We ran r²SCAN+rVV10 on ZnZrF₆ (zinc hexafluorozirconate) [Fm3̄m, cubic] and found that its volume is 16.2 Å³ per atom.